Simulation summary

[r²SCAN-D4/SMD//B3LYP-D4 with 12 explicit outer waters] the aqueous equilibrium [Mn(H3SiO4)(H2O)5]⁺ ⇌ [Mn(H3SiO4)(OH)(H2O)4] + H⁺, ligand, in any protonation state: silicate (remark: the same calculation in ωB97M-V/SMD missed its lab check; the method's mean absolute error on like measurements is 2.6 log units): pK_a at 25 °C = 7.1
[r2SCAN] zinc blende GaAs, (O_{As}–Si_{Ga}) defect complex, charge +2, Cs symmetry, atom: the defect's O, with 1 Si and 1 Ga as neighbours: largest eigenvalue of the on-site force-constant matrix (all other atoms held fixed) = 28.9 eV/Å², self-force constant along the middle principal axis with the rest of the lattice frozen = 5.45 eV/Å², on-site force constant along the softest direction (all other atoms fixed) = 3.07 eV/Å²
[HSE06] α-Al2O3 (R-3c), Rh on Al's site, charge -3, spin 1/2, about C1 symmetry, nucleus: O with 3 Al at 1.78 to 1.88 Å, 2.56 Å from the atom with the most spin (remark: this charge is never the stable one): a_iso(¹⁷O) = -17.1 MHz, ¹⁷O anisotropic hfi parameter (A∥ − a)/2 = -3.29 MHz, electric quadrupole interaction constant eQV_zz/h of O-17 = 2.95 MHz, η_Q = 0.67, Voronoi spin population of the atom = 0.023 electrons, spin-up minus spin-down s occupation in the atom's PAW sphere = 0.002 electrons
[r²SCAN on HSE06 geometries] 4H-SiC (P63mc), pair made of a vanadium substitutional on Si and the H interstitial, 4H polytype, charge +1, spin 1/2, on the quasi-cubic site of Si, about C1 symmetry, nucleus: V with 1 H at 1.85 Å, 4 C at 1.89 to 2.19 Å and 3 Si at 2.55 to 2.62 Å, part of the defect and with the most spin (remark: not checked against measurements): C_Q(⁵¹V) = -8.13 MHz